| Compound | Space group | System | Theory | Remark | Result |
|---|---|---|---|---|---|
| SiH₃(NiPr₂) at the mono-Cl-terminated Si(111) surface, one Cl per topmost Si | - | coverage 0.87 per nm², intact | RPBE-D3//r²SCAN+rVV10 | not checked against measurements; the gap nearly closes, so it's sensitive to the cell and method | adsorption energy (negative if bound) -0.40 eV |
| reaction Ir(C2H4)2(acac)* → Ir(C2H4)(acac)* + C2H4* on Ir(211) precovered with 7.7 CO per nm² | - | 1.82 nm² cell, acac: acetylacetonate | RPBE//rev-vdW-DF2 | DFT didn't follow the whole path | energy of the transition state relative to the gas-phase reactant 4.60 eV |
| HCHO(ads) → CH₂(ads) + O(ads) on acetylacetonate-covered Ru(0001) (2.5 ligands/nm²) | - | 1.59 nm² cell, acac: acetylacetonate | optB88-vdW//rev-vdW-DF2 | not checked against measurements | reaction energy (each species adsorbed separately) -0.97 eV |
| rock-salt tantalum(IV) carbide | - | pair made of tungsten at the tantalum position and a vacancy on the tantalum sublattice (W_Ta–V_Ta), in the lowest form on its migration path | GGA-PBEsol | a rival form or path lies close; not checked against measurements | lowest principal value of the elastic dipole (positive if it expands the crystal) -9.2 eV; middle principal value of the elastic dipole (positive if it expands the crystal) -9.2 eV; highest principal value of the elastic dipole (positive if it expands the crystal) -7.8 eV |
| NiSi₂ (nickel disilicide) | #225 | vacancy-mediated yttrium diffusion, on Ni's site, paired with a vacancy of Ni | RPBE on r²SCAN geometries | not checked against measurements; activation energies built on it missed their lab check | migration barrier (in all three dimensions) 3.05 eV; top of the highest hop in which the guest moves (above the lowest guest-vacancy pair) 3.05 eV |
| aqueous [Ta(C₃H₂O₄)(C₃H₃O₄)(OH)₃]⁻ ion | - | distorted octahedral, singlet, ligand bound by 3 carboxyl O, protonated at carboxyl O; ligand, in any protonation state: malonate | B3LYP-D4/C-PCM with no outer waters | - | O-H bond length of the most positive H 0.969 Å; zero-point energy 416.9 kJ/mol; coordination number of Ta 6 |
| H interstitial in amorphous In-Ga-Sn-O (In:Ga:Sn = 4:1:1) | - | 155-atom sample no. 3, Fermi level at the conduction band minimum, against ½H2 | HSE06 (relaxed in HSE06) | a learned potential made the glass; not checked against measurements | formation energy at the most stable site (charge +1) -1.45 eV; formation energy at the most stable site (charge -1, counting only the hydride at -1) 1.16 eV |
| Hf₂Si₂O₅N₂ in the amorphous state | - | reaction Hf-N + H2 → Hf-H + H-N of one molecule with one Hf-N bond, at one 2.46 Å bond picked as typical, with the attacked Hf bonded to 5 O and 3 N, and the leaving N to 1 Si and 3 Hf at angles of 94°, 94° and 127° to the bond | r²SCAN+rVV10 | a learned potential made the glass; other bonds change too | zero-point correction to the reaction energy (from the free gas and the empty glass) 0.30 eV |
| individual tungsten adatom on a two-monolayer pseudomorphic silver film on Mo(110) | - | - | r²SCAN+rVV10 | this method missed its lab check on metal adatoms; the adatom is metastable, as it's lower once it enters or rearranges the surface; the added element's arrangement is assumed | adsorption energy from the free atom (negative if bound) -2.663 eV |
| C (carbon) | #227 | pair made of a substitutional magnesium atom and hydrogen in an interstitial position (Mg_C–Hᵢ), net spin 1 μB at charge 0 and 0 μB at charge -1 | r2SCAN meta-GGA | this method missed its lab check | transition level above valence band (0/-1) 1.66 eV; transition level below conduction band (0/-1) 2.70 eV |
| transition state for conversion of MoOCl₄ and HBr into MoOBrCl₃ and HCl by homogeneous vapor-phase protonolysis | - | singlet path | ωB97X-D3(BJ) | - | Mo-Cl distance (breaking bond) 2.59 Å; Mo-Cl Mayer bond order (breaking bond) 0.59; H-Br distance (breaking bond) 1.78 Å; H-Br Mayer bond order (breaking bond) 0.37; Mo-Br distance (forming bond) 2.77 Å; Mo-Br Mayer bond order (forming bond) 0.61 |
| wet-etch hydrolysis of the Si-N bond in the nitride cluster model SiF₃-N(SiH₃)₂ of silicon nitride by water with acetic acid help | - | 3 further explicit waters, etchant at 1 mol/L, associative path | r²SCAN-D4/SMD//B3LYP-D4 | this method missed its lab check | Gibbs energy of the fourth transition state relative to the separated reactants (Si-N breaks, 25 °C) 7.0 kJ/mol; Gibbs energy of the product complex relative to the separated reactants (25 °C) -17.4 kJ/mol |
| bare Ag(111) | - | ordered monolayer of the phosphonic acid C2H7O3P (R-PO(OH)2 → RPO3H* + ½ H2, R = ethyl), 4.63 molecules per nm², 1 per cell | rev-vdW-DF2 | - | mean number of bonds to the surface 3 per molecule; mean bond length from the molecule's O to the surface's Ag 2.35 Å |
| zinc-blende GaAs | F-43m | Au on Ga's site, neutral, 2 unpaired electrons | GGA-PBEsol | rough, as its electronic state depends on the k-points | on-site force constant of Au (softest direction) 6.5 eV/Å²; on-site force constant of Au (intermediate direction) 6.5 eV/Å²; on-site force constant of Au (stiffest direction) 8.3 eV/Å² |
| AlAs (F-43m) with Si on 1.56% of the As sites (3.4×10²⁰ cm⁻³) | - | periodic array of neutral dopants, at the undoped r2SCAN lattice, no spin-orbit coupling | TASK on r²SCAN geometries | not checked against measurements; its carriers are neither clearly free nor bound; the valence band edge is ill-defined | calculated mean energy of the impurity band in the gap (above the valence band edge) 0.07 eV; calculated bottom of the impurity band in the gap (above the valence band edge) 0.03 eV; calculated top of the impurity band in the gap (above the valence band edge) 0.14 eV; filling of the impurity band in the gap 66 %; share on Si of the impurity band in the gap 13 %; share on Si's neighbors of the impurity band in the gap 9 % |
| non-polar orthorhombic (Pbcn) Hf0.75Zr0.25O2 with Ga on 6.25% of the cation sites and compensating vacancies on 1.56% of the O sites | - | stress-free, one quasi-random Hf23Zr7Ga2O63 cell | r2SCAN meta-GGA | not checked against measurements | shortest edge of the pseudocubic cell 4.917 Å; middle edge of the pseudocubic cell 5.203 Å; longest edge of the pseudocubic cell 5.702 Å |
| monoclinic hafnium dioxide | - | pair made of carbon at the oxygen position and tin at the hafnium position (C_O–Sn_Hf), on the O site with 3 Hf neighbours at a mean 2.08 Å, net spin 0 μB at charge +2 and 1 μB at charge +1, in a metastable form at charge +1 | HSE06 hybrid DFT | it has rearranged away from the named sites; one charge is never the lowest (negative U); the host also self-traps holes; such values missed their lab check | emission width at 0 K (hole capture at charge +1) 0.48 eV |
| amorphous InGaZnO4 with 6.9 OH per nm² | - | band of the In-O stretch of OH bonded to In and Zn (mixed with the Al-O stretch of O bonded to Al, Ga and In; Ga-O stretch of O bonded to Al, Ga and In; 2 modes per cell) at the reacting site after the step O-H* + O-AlMe2* → (O)2AlMe* + CH4 (earlier: AlMe3 monomer binds at O-H and loses Me as CH4), 1.2 nm² cell | rev-vdW-DF2 | such values missed their lab check in r2SCAN+rVV10; one small patch, and a learned potential made the glass; the product may have lower forms | harmonic wavenumber (intensity-weighted mean) 458 cm-1 |
| exchange reaction HfF₄(g) + BCl₃(g) → HfClF₃(g) + BCl₂F(g) | - | - | r²SCAN-D4//ωB97X-D3(BJ) | not checked against measurements | reaction enthalpy at 298 K -39.1 kJ/mol |
| hafnon (hafnium(IV) silicate) | - | pair made of nitrogen at the oxygen position and phosphorus at the silicon position (N_O–P_Si), charge 0 | r2SCAN meta-GGA | - | Bader charge of O (one atom 1.9 Å from the defect's centre) -1.48 e; Bader charge of O (mean over 2 atoms 2.1 Å from the defect's centre) -1.47 e; Bader charge of Hf (one atom 2.5 Å from the defect's centre) 2.71 e; Bader charge of Hf (one atom 2.8 Å from the defect's centre) 2.70 e; Bader charge of O (mean over 2 atoms 3.0 Å from the defect's centre) -1.48 e; Bader charge of O (mean over 2 atoms 3.1 Å from the defect's centre) -1.48 e |
| single Cs adatom on suspended single-layer 1H-MoS₂ in which one vertical S pair is replaced by O | - | - | r²SCAN+rVV10 | this method missed its lab check | binding energy (at its deepest site, against the free atom, positive if bound) 2.67 eV; energy relative to the free atom (at the transition state for passing through) 9.96 eV; energy relative to bulk Cs (at its deepest site) -1.89 eV; energy relative to bulk Cs (at the transition state for passing through) 10.74 eV; energy relative to an adatom on the pristine sheet (at its deepest site) -0.49 eV; energy relative to an adatom on the pristine sheet (at the transition state for passing through) 12.14 eV |
| bare GaN(10-10) | - | etch step SF6(g) → F (on 1 Ga) + SF5 (on 1 N) (SF6 breaking its S-F bond), 0.99 nm² cell | r²SCAN+rVV10 | not checked against measurements | adsorption energy before reaction (negative if bound) -0.37 eV; reaction energy (from the separated reactants to the product) -2.36 eV |
| reaction Si2H6* → 2 SiH3* on Si-terminated PtSi(011) (axes b < a < c) precovered with 15.8 Si per nm² | - | 1.58 nm² cell | harmonic transition-state theory on optB88-vdW//rev-vdW-DF2 | the same calculation in rev-vdW-DF2 missed its lab check on clean surfaces' barriers; the surface itself rearranges; the layer rearranges into a lower form than its reference; the search may have missed a lower arrangement of the layer | log10 of the backward rate constant in s⁻¹ (300 °C, per site at unit coverages) -10.9 |
| alpha-cristobalite SiO₂ (101) surface carrying 4.9 × 10¹⁴ single silanols/cm² | - | band of the O-H stretch of hydrogen-bonded OH bonded to Hf and Si (one mode per cell) at the reacting site before the step O-HfBr3* + H → O-HfBr2* + HBr (earlier: HfBr4 binds at O-H and loses Br as HBr), 1.6 nm² cell | r²SCAN+rVV10 | such values missed their lab check in r2SCAN+rVV10 | harmonic wavenumber 3511 cm-1; harmonic wavenumber with D in place of H 2557 cm-1 |